Calculated properties

Q: What does r2SCAN+U give for Ni2ScSbO6 [R3, no. 146] (at a temperature of 600 K)?
A: The κ_ph ∥ a is 6.2 W/(m K), the lattice thermal conductivity along the b axis is 6.2 W/(m K) and the lattice part of the thermal conductivity along c is 6.7 W/(m K).